DFT results

Compound  Symmetry  Functional  Result
HfTiS4  #12  r2SCAN+rVV10  hole effective mass perpendicular to the bc plane 0.29 m_e; effective hole mass along the crystallographic c axis 1.7 m_e; m*_h,b 1.8 m_e
Sr2MnInSe5  #36  r2SCAN+rVV10  plasma energy ħω_p 1.24 eV; rms band velocity at the Fermi level 2.41 ×10⁵ m/s; λ × ρ_0 91.3 ×10⁻¹⁶ Ω m²; min. plasma freq. 1.05 eV; Drude plasma energy (maximum over directions) 1.34 eV; ρλ along the most favorable axis 82.4 ×10⁻¹⁶ Ω m²
CaNi2GeSi  #107  r²SCAN  average Bader charge of Ca 1.40 e; average Bader charge of Ni -0.43 e; average Bader charge of Ge -0.46 e; average Bader charge of Si -0.08 e
Pd2Ag8Au  C2/m  r²SCAN  average Bader volume of Pd 17.1 Å³; average Bader volume of Ag 16.4 Å³; average Bader volume of Au 19.7 Å³
Rb5ThO5  #12  r²SCAN  average Bader charge of Rb 0.81 e; average Bader charge of Th 2.63 e; average Bader charge of O -1.33 e
La2NbN3  C2/c  r²SCAN  average Bader volume of La 20.2 Å³; average Bader volume of Nb 13.6 Å³; average Bader volume of N 15.2 Å³
Co5Ni3Al18  #8  r²SCAN  elastic modulus c11 299 GPa; elastic modulus c12 81.2 GPa; elastic modulus c13 71.7 GPa; elastic modulus c22 279 GPa; elastic modulus c23 65.5 GPa; elastic modulus c33 250 GPa
Rh3Pt3B2  Cmcm  r²SCAN  optical absorption per unit volume of a small spherical particle in water between 400 and 700 nm 15 μm²/μm³; optical absorption per unit volume of a small spherical particle in water between 700 and 1350 nm 2.9 μm²/μm³
BaZnSe2  #84  r2SCAN+rVV10  distance to the convex hull 150 meV per atom; cohesion energy 3.80 eV atom⁻¹; density 4.30 g/cm^3
C12H10O2PbS2  #14  r2SCAN+rVV10  effective mass of electrons along the crystallographic b axis 0.42 m_e; m_e*[001] 0.55 m_e
Gd3Os4Ge13  #223  r²SCAN  NN Os–Ge separation 2.49 angstrom; distance between nearest germanium atoms 2.61 angstrom; NN Gd–Os separation 3.20 angstrom
C36H26N8  P-1  r2SCAN+rVV10  atomic volume 9.4 Å³ per atom